First-principles data

Compound & Symmetry & Case & Functional & Remark & Result \\
\hline
perovskite polymorph of CaTiO$_{3}$ & - & (001) film at -2% biaxial strain, space group Pm, pseudocubic axes a ≤ b & DFT-PBEsol & not checked against measurements; the cell is polar, so this may be a frozen ferroelectric's response & ionic polarization from formal charges 15.6 μC/cm² \\
gas-phase reaction Si2H6 + NH3 → SiH3(NH2) + SiH4 & - & - & r2SCAN-D4//PBE0-D3(BJ) & not checked against measurements; the barrier from the reactants' complex may be much higher & activation enthalpy at 298 K (one step, from separated reactants) 150.4 kJ/mol \\
dissociative ionization of gaseous GaH$_{2}$Cl into GaH$_{2}$ + Cl⁺ + 2 e⁻ by electron impact & - & - & r2SCAN-D4//ωB97X-D3(BJ) & not checked against measurements & thermochemical threshold energy at 0 K 17.56 eV \\
a-InGaZnO$_{4}$ & - & 11 O atoms (those within 4 Å of the defect) at an O vacancy holding one H (charge +1; as H on metal; the missing O was bonded to 3 In and 1 Ga; nearest metals In at 2.1 Å, In at 2.2 Å, Ga at 2.3 Å, In at 2.3 Å and Ga at 3.3 Å) & DFT (r2SCAN) & not checked against measurements; a learned potential made the glass; without the cell's charged background, about 0.2 eV higher per unit of positive charge & mean initial-state O 1s binding-energy shift (relative to the same atoms without the defect) 0.11 eV \\
gadolinium-doped zinc blende Al$_{0.75}$Sc$_{0.25}$N, 16.7 at.% on the cation sublattice & - & stress-free, one quasi-random Al28Sc12Gd8N48 cell & r2SCAN+rVV10 & the same calculation in HSE06 missed its lab check; 4f levels left out & computed band gap (counting any defect levels) 2.87 eV \\
protolytic elimination of CH$_{3}$CHCH$_{2}$ from Ir(CH$_{2}$CHCH$_{2}$)(CO)$_{3}$ + HCl to form IrCl(CO)$_{3}$ in the gas phase & - & - & CCSD(T)//ωB97X-D3(BJ) & the same calculation in ωB97M-V missed its lab check on activation energies; part of the path wasn't followed, so the barrier may be higher; its basis overbinds saddles with such heavy atoms, so the barrier is probably too low & activation enthalpy at 298 K (from separated reactants, singlet path) 57.8 kJ/mol \\
BAs & F$\bar{4}$3m, cubic & in tension along [100], other stresses relaxed & DFT (r2SCAN) & on a coarse k-mesh that may miss the band edges & band gap (at r2SCAN's highest stress) 0.00 eV \\
reaction 3 RhCp(CO)2(g) + 4 SiH3N(CH3)2(g) → Rh3Si4(s) + 3 CpH(g) + 4 CH3NCH2(g) + 6 CO(g) + 13/2 H2(g) & - & - & rev-vdW-DF2 & this method missed its lab check, putting depositions too far uphill & electronic reaction energy 4.34 eV; reaction free energy with each gas at 1 bar (200 °C) -4.38 eV; reaction free energy with each gas at 1 bar (300 °C) -5.98 eV; reaction free energy with each gas at 1 bar (400 °C) -7.57 eV \\
a-Ga-Zn-O (cation ratio Ga:Zn = 2:1) & - & O atom (bonded to 2 Ga and 1 Zn; 3.80 Å from the defect) at an O vacancy (charge 0; the missing O was bonded to 3 Ga; nearest metals Ga at 1.4 Å, Ga at 1.6 Å, Ga at 2.3 Å, Ga at 3.4 Å and Zn at 3.4 Å) & DFT (r2SCAN) & not checked against measurements; a learned potential made the glass; with the core hole its sign may differ & initial-state O 1s binding-energy shift (relative to its element's mean in the defect-free film) -0.04 eV; initial-state O 1s binding-energy shift (relative to the same atom without the defect) -0.15 eV \\
*BH$_{2}$N(C(CH$_{3}$)(NCH$_{3}$))(CH$_{3}$) → *BHN(C(CH$_{3}$)(NCH$_{3}$))(CH$_{3}$) + *H over Cu(111) & - & - & harmonic transition-state theory on r2SCAN+rVV10//rev-vdW-DF2 & the same calculation in rev-vdW-DF2 missed its lab check on barriers & log10 of the forward rate constant in s⁻¹ (200 °C) 6.6; log10 of the forward rate constant in s⁻¹ (300 °C) 7.8; log10 of the forward rate constant in s⁻¹ (400 °C) 8.7; log10 of the backward rate constant in s⁻¹ (300 °C, per site at unit coverages) 10.8; log10 of the reaction probability per collision from the gas (300 °C) 0.0 \\
third transition state in the aqueous cleavage of the Si-N bond of Si(NH2)3-NHSi(CH3)3 (a cluster model of SiCN) by F⁻ & - & 3 further explicit waters, etchant at 1 mol/L, associative path; at this point: Si-N breaks & B3LYP-D4/C-PCM & - & Si-N distance (bond to the leaving group) 2.573 Å; magnitude of the imaginary frequency 73 cm-1 \\
gaseous ZnEt2(OMe2) & - & name: (dimethyl ether)diethylzinc & ωB97X-D3(BJ) & - & Zn-C distance (center to ligand) 1.971 Å; Zn-O distance 2.366 Å; C-Zn-C angle 165 degrees; C-Zn-O angle 97 degrees \\
wurtzite GaN & P63mc & Rh on Ga's site, charge +2, no free-carrier scattering, 1e20 defects/cm³, 300 K, relaxation-time approximation & PBEsol (partly with r2SCAN force constants) + T-matrix and Boltzmann transport & the same calculation in r2SCAN missed its lab check on dopants that give free carriers; the defect's scattering is probably a little low; from a small supercell, whose images affect the defect strongly & phonon frequency (below which 50% of the heat is carried) 2.0 THz; phonon mean free path (below which 50% of the heat is carried) 980 nm \\
dissociative electron attachment to gas-phase SeO$_{2}$Cl yielding O⁻ and SeOCl & - & - & PBE0-D3(BJ)//ωB97X-D3(BJ) & not checked against measurements & thermochemical threshold energy at 0 K 1.02 eV \\
Sb in place of one Si atom in the top plane of the Si-terminated CoSi2(111) surface & - & - & rev-vdW-DF2 & - & height of Sb above the clean surface's top atoms 0.58 Å; displacement of Sb from the lattice site 0.58 Å; distance from Sb to the nearest Co 2.53 Å; distance from Sb to the nearest Si 2.98 Å; Bader charge of Sb 0.28 e; largest displacement of a host atom 0.05 Å \\
amorphous Al2O3 with 7.2 OH per nm², carrying the product of Ru(dmbd)(CO)3 → Ru(dmbd)(CO)2* + CO & - & reaction Ru(dmbd)(CO)2* + H2 → RuH(CO)2(dmbd·H)*, 1.11 nm² cell & r2SCAN+rVV10 & not checked against measurements; one patch of a glass that a learned potential made; the slab has a lower form & reaction energy (from the separated reactants to the adsorbed products) -0.08 eV \\
acid ionization [Co(C$_{2}$O$_{4}$)(H$_{2}$O)$_{4}$](aq) ⇌ H⁺(aq) + [Co(C$_{2}$O$_{4}$)(OH)(H$_{2}$O)$_{3}$]⁻(aq) & - & ligand, in any protonation state: oxalate & r2SCAN-D4/SMD//B3LYP-D4 with 12 explicit outer waters & the same calculation in ωB97M-V/SMD missed its lab check; the method's mean absolute error on like measurements is 2.6 log units & pKa at 25 °C 9.9 \\
amorphous indium gallium zinc oxide with an atomic ratio of In:Ga:Zn = 2:1:1 & - & In atom (bonded to 5 O at 2.07 to 2.40 Å), defect-free, quenched sample 4 & HSE06 on r2SCAN geometries & such values missed their lab check, which had only other elements; a learned potential made the glass; the sign means little, as η is near 1 & quadrupole coupling C_Q of ¹¹⁵In 364 MHz \\
dried amorphous SiO$_{2}$ substrate with exposed, strained silicon sites and 1.4 × 10¹⁴ free OH groups per cm² & - & Cl atom (bonded to Hf; one of 4 alike) of intact adsorbed HfCl4, coverage 0.69 per nm² & r2SCAN ΔSCF on r2SCAN+rVV10 geometries & its lab check passed, but had no case like this; one small patch, and a learned potential made the glass; the surface is metastable, as it has a lower form; at best metastable, as a reacted form is lower & core-level Cl 2p3/2 binding energy (from the vacuum level of the adsorbate-free surface, calibrated to one measured line) 204.98 eV \\
amorphous In-Ga-Zn oxide (In:Ga:Zn = 1:3:2) & - & H atom (neighbours Ga at 1.81 Å (which has 4 O), In at 2.00 Å (5 O), In at 2.30 Å (5 O); nearest O at 2.40 and 2.40 Å) at an O vacancy holding two H (charge +2; as one H on metal and a hydroxyl; the missing O was bonded to 2 In and 1 Ga; nearest metals Ga at 1.9 Å, In at 2.1 Å, In at 2.2 Å, Ga at 3.2 Å and Ga at 3.2 Å) & LAK on r2SCAN geometries & such values missed their lab check, which had only other elements; a learned potential made the glass & quadrupole coupling C_Q of ²H -0.032 MHz; field-gradient asymmetry η 0.56 \\
a-In-Ga-O (cation ratio In:Ga = 1:1) & - & 13 non-hydroxyl O atoms (those within 4 Å of the defect) at interstitial H (charge +1; as a hydroxyl; nearest metals Ga at 2.4 Å, In at 2.6 Å, Ga at 2.9 Å, In at 3.0 Å and In at 3.2 Å) & DFT (r2SCAN) & not checked against measurements; a learned potential made the glass; without the cell's charged background, about 0.2 eV higher per unit of positive charge & mean initial-state O 1s binding-energy shift (relative to the same atoms without the defect) 0.15 eV \\
4H-SiC & P63mc & N on C's site next to interstitial F, 4H polytype, charge +1, spin 1/2, on the quasi-cubic site of C, about Cs symmetry, nucleus: C with 4 Si at 1.88 to 1.92 Å, 3.12 Å from the atom with the most spin, mean of 2 alike & r2SCAN on HSE06 geometries & this charge is never the stable one; in a test radical the isotropic part was over 25% off the all-electron value & isotropic ¹³C hyperfine coupling a 3.90 MHz; axial ¹³C hyperfine coupling b (A∥ = a + 2b) 1.63 MHz \\
the reaction Al(Me-amd)(CH3)* → Al(Me-amd)* + CH3* on Ru(10-11) & - & Me-amd: N,N'-dimethylacetamidinate & r2SCAN+rVV10//rev-vdW-DF2 & this method puts whole depositions too far uphill & reaction energy (each species adsorbed separately) -0.45 eV \\
isolated Rh⁰–Rh⁰ atom pair & - & lowest electronic state found, head-on collision, by centre-of-mass energy & scalar-relativistic CCSD(T) & not checked against measurements; less sure, as one determinant describes the pair poorly & distance of closest approach (at 1000 eV) 0.693 Å \\